Computed values

Within B3LYP-D4/C-PCM, the second transition state in the aqueous cleavage of the In-O bond of In(OH)2(H2O)-OIn(OH)2(H2O) (a cluster model of In2O3) by two HF (3 further explicit waters, etchant at 1 mol/L, its parts already together, a path on which the metal first binds the new group; at this point: In-F forms) is found to have a In-O distance (bond to the leaving group) of 2.105 Å, a magnitude of the imaginary frequency of 76 cm-1, a In-F distance (forming bond) of 2.993 Å and an angle between the forming bond and the bond to the leaving group of 83 degrees.
Within r²SCAN+rVV10, the reaction Nb-O + CH3OH → Nb-OCH3 + H-O of one molecule with one Nb-O bond in a-Nb₂O₅ (at one 2.15 Å bond picked as typical, with the attacked Nb bonded to 6 O, and the leaving O to 3 Nb at angles of 118° and 131° to the bond) (remark: this method missed its lab check on reaction energies; a learned potential made the glass; other bonds change too; the search is unsure in glasses with a metal; the attacked bond doesn't fully break) is found to have a free energy of reaction (each gas at 1 bar, 25 °C) of 1.41 eV, a free energy of reaction (each gas at 1 bar, 400 °C) of 2.17 eV and a free energy of reaction (each gas at 1 bar, 900 °C) of 3.15 eV.
Within r²SCAN+rVV10 with HSE06 band edges, Moᵢ in cristobalite-like germanium diselenide in I4̄2d (remark: a lower state may be missing; a further charge may be stable) is found to have a highest stable charge of 3 e and a lowest stable charge of -3 e.
Within HSE06-D3(BJ)//r²SCAN+rVV10, the reaction O-H* + ZnEt2 → O-ZnEt* + C2H6 (first ligand exchange) on hydroxylated β-Ga₂O₃(010) facet with 5.8 terminal OH and 5.8 bridging OH per square nanometre (1.37 nm² cell) (remark: r2SCAN+rVV10 missed its lab check on barriers) is found to have an activation barrier (from the adsorbed state) of 0.40 eV, a transition-state energy (relative to the separated reactants) of -0.52 eV, a reverse barrier (from the adsorbed products) of 1.90 eV and an overall barrier (largest rise from any state to a later one, desorption included) of 0.40 eV.
An O atom (neighbours Zn at 1.86 Å (which has 5 O), Ga at 1.88 Å (5 O), Zn at 1.94 Å (5 O)) in amorphous ternary oxide containing gallium and zinc in a mole ratio of 1 to 1 (defect-free, quenched sample 8, 1 eV broadening, energy scale calibrated to ZnO's measured peak) was studied in r²SCAN with a full core hole (remark: not checked against measurements; a learned potential made the glass), where its peak cross-section of the O K-edge absorption (1st of 2 peaks) equals 1.10 Mb and its peak cross-section of the O K-edge absorption (2nd of 2 peaks) equals 0.45 Mb.
An O atom (of a hydroxyl; neighbours In at 2.05 Å (which has 6 O), In at 2.12 Å (6 O); H at 0.978 Å; 0.98 Å from the defect) at interstitial H (charge +1; as a hydroxyl; nearest metals Ga at 2.3 Å, In at 2.5 Å, Zn at 2.5 Å, In at 2.8 Å and In at 3.4 Å) in amorphous InGaZnO₄ (1 eV broadening, energy scale calibrated to ZnO's measured peak) was studied in r²SCAN with half a core hole (remark: such values missed their lab check; a learned potential made the glass; includes a lasting rearrangement of the glass), where its onset of the O K-edge absorption (where the cross-section reaches 0.25 Mb) equals 533.45 eV, its centroid of the O K-edge absorption (over 528 to 548 eV) equals 540.24 eV, its peak energy of the O K-edge absorption (1st of 2 peaks) equals 535.3 eV and its peak energy of the O K-edge absorption (2nd of 2 peaks) equals 540.2 eV.
Within DD-RSH-CAM, B_Ge in triclinic ordered GeSe₀.₂₅S₀.₇₅ in P1̄ (an ordered alloy, on the 2i site with 2 S + 1 Se neighbours at a mean 2.47 Å) is found to have a distance from the B atom to its nearest neighbour, S (charge +1) of 1.80 Å, a displacement of the B atom from the lattice site (charge +1) of 1.14 Å, a distance from the B atom to its nearest neighbour, S (charge -1) of 1.88 Å and a displacement of the B atom from the lattice site (charge -1) of 1.57 Å.
Diffusion of interstitial chromium in hexagonal Hf (hafnium) in P6₃/mmc was studied in RPBE on r²SCAN geometries (remark: not checked against measurements), where its solution energy at the highest saddle (against bulk Cr) equals 2.77 eV.
Within DFT (PBEsol), the band of the Si-O stretch of O bonded to Ru and Si (one mode per cell) at the reacting site before the step O-Ru(C5H5)(CO)2* + H2O → O-Ru(OH)(CO)2* + CpH (earlier: RuCpEt(CO)2 binds at O-H and loses Et as C2H6) on α-cristobalite SiO₂(101) with a single-silanol density of 4.9 nm⁻² (1.6 nm² cell) is found to have a mean length of the stretching bonds of 1.615 Å.
Within r²SCAN+rVV10//rev-vdW-DF2, the reaction Cu(P(CH3)3)(Cp)* → Cu(cyclo[CCHCHCHCH])(P(CH3)3)* + H* on Al-terminated θ-CuAl2(001) precovered with 6.6 CH3 per nm² (1.83 nm² cell) (remark: the same calculation in rev-vdW-DF2 missed its lab check on clean surfaces' barriers; the layer rearranges into a higher form than its reference, and a lower one may exist; it binds differently on the clean surface) is found to have an energy of the transition state less that on the clean surface, both relative to the gas of 1.38 eV.
Ca_Be in wurtzite beryllium oxide was studied in r2SCAN meta-GGA, where its distance from the Ca atom to its nearest neighbour, O (charge +1) equals 2.04 Å, its displacement of the Ca atom from the lattice site (charge +1) equals 0.16 Å, its distance from the Ca atom to its nearest neighbour, O (charge 0) equals 2.05 Å, its displacement of the Ca atom from the lattice site (charge 0) equals 0.04 Å, its distance from the Ca atom to its nearest neighbour, O (charge -2) equals 2.06 Å and its displacement of the Ca atom from the lattice site (charge -2) equals 0.16 Å.
aqueous Si–Si hydrolysis of the silicon model cluster SiH(SiH₃)₂–SiH₃ (6 further explicit waters, in pure water, associative path) was studied in ωB97M-V/SMD//B3LYP-D4 (remark: this method missed its lab check; in ωB97M-V/SMD it lies below a neighboring minimum, so is no barrier from that side), where its Gibbs energy of the first transition state relative to the separated reactants (Si-O forms and 2 H transfers, 25 °C) equals 108.0 kJ/mol.
The recoil ejection of Br from the surface of restructured form of amorphous Al₂O₃ with OH, subsequently with OH swapped for Br at 0.9/nm² (kick along the outward normal to the Br atom, which has 1 Br-Al bond to the surface and lies 0.55 Å below the highest atom, 1.11 nm² cell at 0 K) was studied in PBEsol on r²SCAN geometries (remark: not checked against measurements; a learned potential made the glass), where its frozen-atom removal energy (to take neutral Br far away with every atom frozen) equals 5.09 eV.
Within r²SCAN+rVV10, a lone Ru adatom on 1.5% biaxially compressed Au(111) is found to have a distance to the nearest Au atom (at its lowest site) of 2.61 Å, a height above the clean surface's outermost atom (at its lowest site) of 1.89 Å, a Bader charge (at its lowest site) of 0.45 e and a magnitude of its Hirshfeld spin moment (at its lowest site) of 2.83 μB.
Within PBEsol on r²SCAN geometries, the recoil ejection of HfCl from the surface of reconstructed clean monoclinic HfO₂(001) after O → 2 Cl replacement at a density of 2.8 per nm² (kick along the outward normal to the group HfCl as a whole with ligands that it shared with its neighbours, which has 5 Hf-O, 1 Hf-Cl and 1 Cl-Hf bonds to the surface and whose Hf lies 3.62 Å below the highest atom, 1.06 nm² cell at 0 K) (remark: not checked against measurements) is found to have a frozen-atom removal energy (to take neutral HfCl far away with every atom frozen) of 20.87 eV.
Within harmonic transition-state theory on RPBE//rev-vdW-DF2, the reaction Co(acac)3* → Co(CH3C(O)CC(CH3)O)(acac)2* + H* on Co/Si-terminated CoSi2(110) (acac: acetylacetonate) is found to have a log10 of the backward rate constant in s⁻¹ (300 °C, per site at unit coverages) of -3.7 and a log10 of the reaction probability per collision from the gas (300 °C) of -30.6.
Mgᵢ in hexagonal ZrB₂ (zirconium diboride) in P6/mmm was studied in r2SCAN meta-GGA (remark: not checked against measurements; may not be converged with the cell's size; it pushes an atom of B off its site), where its solution energy (against bulk Mg) equals 10.14 eV.
Within optB88-vdW//rev-vdW-DF2, atomic Al adsorbed on Al/Ir-terminated IrAl(110) precovered with 7.8 Cl per nm² (1.02 nm² cell) (remark: the same calculation in rev-vdW-DF2 missed its lab check on clean surfaces; the surface itself rearranges; the layer rearranges into a higher form than its reference, and a lower one may exist; an adsorbed state may be short-lived) is found to have a formation energy (against Al(s)) of 0.74 eV and a change in adsorption energy from the clean surface (positive if weaker) of 1.66 eV.
The reaction O(surface) + 2 HF(g) → 2 F(surface) + H2O(g) on reconstructed fluorinated wurtzite ZnO(101̄0) surface bearing F, after replacement of 3.0 O atoms per nm² with 2 F each (1.34 nm² cell) was studied in RPBE//r²SCAN+rVV10 (remark: not checked against measurements; a rebuilt layer, which a real surface needn't reach), where its mean reaction energy (from zero up to this coverage) equals -0.27 eV and its mean reaction energy (from 2.2 per nm² up to this coverage) equals -0.81 eV.
Within r²SCAN molecular dynamics, the Si primary knock-on atom (PKA) in Si₂N₂O (disilicon dinitride oxide) (sinoite structure, axes c < b < a, bonded to 3 N and 1 O, 200-atom cell at 0 K, kicked about 3° off [001], 12° from pointing at a bonded neighbour, on a line that passes 0.2 Å from the Si atom 4.8 Å ahead, one trajectory after a recoil of 22.6 eV) is found to have a closest O-Si approach in the cell of 1.46 Å and a closest Si-Si approach in the cell of 2.38 Å.
Within PBEsol on r²SCAN+rVV10 geometries, a free-standing (111) film of 5 cation layers cut from polar orthorhombic (Pca21) Hf0.5Zr0.5O2 (polar axis c, Hf and Zr in alternate planes, at -1.5% biaxial strain, with 1 × (OH⁻ added on the positive face and H⁺ added on the negative face) per 44 Å² cell) (remark: not checked against measurements; the bare film is only metastable) is found to have an energy change from the bare film (per pair of charges put on the faces, taking up H2O, negative if favorable) of -2.333 eV.
One impact of a neutral 50 eV Ar atom on β-Si₃N₄ (0001) face with 6.0 Si–H/nm² plus 6.0 NH/nm² (incident along the normal, on a line that passes 0.10 Å from H 0.6 Å above the top and 0.53 Å from N 0.2 Å below the top, slab at 0 K, at the moment of the greatest force on the projectile) was studied in r2SCAN meta-GGA (remark: not checked against measurements; one trajectory, not a mean), where its potential energy (relative to the slab at rest and the projectile far away) equals 11.40 eV.
Ni(CO)₄(ads) → Ni(CO)₃(ads) + CO(ads) on NiSi(111) (Ni/Si termination, Ni precoverage 7.8 nm⁻²) (1.16 nm² cell) was studied in RPBE//rev-vdW-DF2 (remark: the saddle is mainly another motion than the bond's breaking), where its energy of the transition state relative to the gas-phase reactant equals -1.22 eV.
Within HSE06 on r²SCAN geometries, an O atom (bonded to 3 In and 1 Zn at 1.94 to 2.55 Å) in amorphous ternary oxide containing indium and zinc in a mole ratio of 1 to 1 (defect-free, quenched sample 5) (remark: such values missed their lab check; a learned potential made the glass) is found to have a quadrupole coupling C_Q of ¹⁷O of -1.47 MHz.